First-principles data

| compound | symmetry | functional | remark | average electronic part of the relative permittivity | static refractive index n(0) averaged over directions |
|---|---|---|---|---|---|
| ordered Cs0.5Rb0.5CdP | P4mm | r²SCAN | doubtful | 7.467 | 2.732 |